| Formula | Space group | Functional | Remark | Density of states N(E) averaged over approximately E_F ± 0.2 eV [states/eV per atom] |
|---|---|---|---|---|
| MgZn2Se3 | #71 | DFT (PBE) | doubtful | 0.089 |
| PdNi3Sn4 | #6 | DFT (PBE) | - | 0.284 |